Calculated properties

the gas-phase dissociation GeH3(iBu)⁺ → GeH3⁺ + iBu was studied in ωB97M-V//ωB97X-D3(BJ) (remark: not checked against measurements), where its D(0 K) equals 1.86 eV.
Within ωB97M-V//ωB97X-D3(BJ), the gas-phase dissociation SiH(NHtBu)⁺ → Si(NHtBu)⁺ + H (remark: not checked against measurements) is found to have a D(0 K) of 1.35 eV.
the gas-phase dissociation C5F12⁻ (much stretched) → CF3CF2CFCF2CF3 + F⁻ (parent molecule: perfluoropentane) was studied in ωB97M-V//ωB97X-D3(BJ) (remark: not checked against measurements), where its D(0 K) equals 1.66 eV.
Within ωB97M-V//ωB97X-D3(BJ), the gas-phase reaction Si<sub>2</sub>Br<sub>6</sub>⁻ → SiBr<sub>3</sub>SiBr<sub>2</sub> + Br⁻ (parent molecule: hexabromodisilane) (remark: not checked against measurements) is found to have a D(0 K) of 2.04 eV.
the gas-phase dissociation ZnMe(SMe)⁺ → ZnMe⁺ + SMe was studied in ωB97M-V//ωB97X-D3(BJ) (remark: not checked against measurements), where its D(0 K) equals 2.10 eV.
Within ωB97M-V//ωB97X-D3(BJ), the gas-phase dissociation Si(iPr)Cl3⁻ → SiCl3 + iPr⁻ (remark: not checked against measurements) is found to have a D(0 K) of 4.33 eV.
HfHF<sub>2</sub>⁺ → HfF<sub>2</sub>⁺ + H (gas phase) was studied in ωB97M-V//ωB97X-D3(BJ) (remark: not checked against measurements), where its D(0 K) equals 3.01 eV.
Within ωB97M-V//ωB97X-D3(BJ), the gas-phase dissociation Mo(iPr)F5⁻ → MoF5⁻ + iPr (remark: not checked against measurements) is found to have a D(0 K) of 1.12 eV.
the gas-phase dissociation SiClBr2I⁺ → SiClBrI⁺ + Br was studied in ωB97M-V//ωB97X-D3(BJ) (remark: not checked against measurements), where its D(0 K) equals 1.49 eV.
the gas-phase dissociation SiCl2(AsH3)⁻ (in loosely held pieces) → SiCl(AsH3)⁻ (rearranged) + Cl was studied in ωB97M-V//ωB97X-D3(BJ) (remark: not checked against measurements), where its D(0 K) equals 2.18 eV.
the gas-phase dissociation GaH2(NMe2)⁻ → GaH2⁻ + NMe2 was studied in ωB97M-V//ωB97X-D3(BJ) (remark: not checked against measurements; the ion is at best metastable), where its D(0 K) equals 2.17 eV.
Within ωB97M-V//ωB97X-D3(BJ), the gas-phase dissociation Mo(EtCp)H2⁺ (rearranged) → MoH2⁺ (rearranged) + EtCp (remark: not checked against measurements) is found to have a D(0 K) of 4.11 eV.